PBEsol gives the (001) surface of MgCo4Ge6 (space group I-42m) (8.6 Å film) a work function φ of 4.9 eV.
HSE03 gives the (110) surface of TiCu2Ga (space group Fm-3m) (4.2 Å film) a work function φ of 4.2 eV.
PBEsol gives the (110) surface plane of tetragonal ZrAg$_{4}$ (space group I4/m) (18.5 Å film) a work function φ of 4.6 eV.
PBEsol gives the (11$\bar{2}$0) surface plane of trigonal LaAu$_{2}$ZnGa$_{2}$ (space group P$\bar{3}$m1) (4.4 Å film) a work function φ of 4.3 eV.
rVV10 gives a freestanding sheet of monoclinic HfVSe$_{3}$Te (space group Cm) (1 layer) (remark: doubtful) a work function φ of 5.2 eV.
optB86b-vdW predicts that a thin film exposing the (100) face of Tc$_{2}$P$_{3}$ (about 10 Å thick) has a work function φ of 5.2 eV.
LDA predicts that the (001) surface of Sc2BiO (space group P4/nmm) (8.3 Å film) has a work function φ of 3.5 eV.
PBEsol gives a thin film exposing the (001) face of NiFe$_{2}$Se$_{4}$ (about 10 Å thick) a work function φ of 4.9 eV.